First-principles data

compound & system & method & remark & result \\
\hline
monoclinic zirconium(IV) oxide & Ge on the Zr site neighboring La on the Zr site (GeZr–LaZr), lowest-energy structure taken separately for each charge & HSE06 hybrid DFT & not checked against measurements & change in formation energy at a hydrostatic volume change of -1.5% (charge -1, Fermi level at the valence band top) 169 meV; change in formation energy at a hydrostatic volume change of +1.5% (charge -1, Fermi level at the valence band top) -160 meV; change in formation energy at -2% biaxial strain in the (001) plane (charge -1, Fermi level at the valence band top) 125 meV; change in formation energy at +2% biaxial strain in the (001) plane (charge -1, Fermi level at the valence band top) -166 meV; change in formation energy at -1% strain under uniaxial stress along [100] (charge -1, Fermi level at the valence band top) 80 meV; change in formation energy at +1% strain under uniaxial stress along [100] (charge -1, Fermi level at the valence band top) -83 meV \\
sapphire (aluminum(III) oxide) & Ca on the Al site neighboring Si on the Al site (CaAl–SiAl), lowest-energy structure taken separately for each charge & HSE06 hybrid DFT & not checked against measurements & change in formation energy at a hydrostatic volume change of -1.5% (charge -2, Fermi level at the valence band top) 531 meV; change in formation energy at a hydrostatic volume change of +1.5% (charge -2, Fermi level at the valence band top) -528 meV; change in formation energy at -2% biaxial strain in the (001) plane (charge -2, Fermi level at the valence band top) 1213 meV; change in formation energy at +2% biaxial strain in the (001) plane (charge -2, Fermi level at the valence band top) -1702 meV; change in formation energy at -1% strain under uniaxial stress along [100] in the most favourable orientation (charge -2, Fermi level at the valence band top) 192 meV; change in formation energy at +1% strain under uniaxial stress along [100] in the most favourable orientation (charge -2, Fermi level at the valence band top) -327 meV \\